First-principles data

Q: What does HSE give for Si_i in zinc blende AlP (in the q = +2 charge state) (remark: its small supercell probably lowers the symmetry; rough, as an atom is too loosely held to be harmonic)?
A: The Si–Al stretching force constant for the nearest Al atom is 5.1 eV/Å², the bond-stretching force constant between silicon and each of its 2nd to 4th closest aluminum atoms is 4.8 eV/Å², the k_stretch(Si–P) for the 3 nearest P atoms is 0.3 eV/Å² and the k_stretch(Si–P) for the 4th–6th nearest P is 0.1 eV/Å².